Calculated properties

Ta₂V₃Si [P6₃/mmc]
functional: r²SCAN
current spin polarization P (majority minus minority): 0.00 %
minimum plasma frequency over all directions: 3.12 eV
largest principal plasma frequency: 4.02 eV
resistivity × mean free path (ρλ): 12.3 10⁻¹⁶ Ω m²
ρ_0λ along the optimal transport axis: 9.3 10⁻¹⁶ Ω m²
ρλ figure of merit along the least favorable axis: 14.8 10⁻¹⁶ Ω m²

NaAlS₂ [I-42d]
functional: r²SCAN
volume: 22.5 Å³ per atom

PdSbAs [P213]
functional: HSE06, intrinsic part, bands filled at 300 K
spin Hall conductivity (HSE06): 25 ħ/e S/cm
unconventional spin Hall conductivity (HSE06, spin polarisation along the spin flow): 114 ħ/e S/cm

Mo2C [Pbcn]
functional: r²SCAN
E_form: -0.13 eV per atom
experiment: formation enthalpy = -52.3 kJ/mol, or -0.181 eV/atom (orthorhombic, 298 K)

YNiBC [P4/nmm]
functional: r²SCAN
highest zone-centre vibrational wavenumber excluding the longitudinal-optical (LO) shift: 1113 cm-1
wavenumber of the softest optical phonon: 123 cm-1
in-phase vibration frequency of Y and its periodic replicas: 161.8 cm-1

SrCa₂AlN₃ [P2₁/c], (100) face
functional: r²SCAN
ionization energy: 2.03 eV

In₃GaO₆ [R-3]
functional: r²SCAN+rVV10
maximum acousto-optic figure of merit M_2 for longitudinal waves: 2.52 10⁻¹⁵ s³/kg
Brillouin figure (n⁷p²/ρv)_max: 115.1 10⁻⁹ m² s/kg
pressure coefficient of the mean refractive index: -4.12 10⁻³ per GPa
largest stress-optical coefficient: 4.02 per TPa

Na₆InSn₂ [Cmcm]
functional: r²SCAN
ρ: 3.42 g cm⁻³
signed distance to the hull of all other phases (positive above): 29 meV atom⁻¹
atomization energy per atom: 1.92 eV per atom
DOS at the Fermi level: 0.21 per eV per atom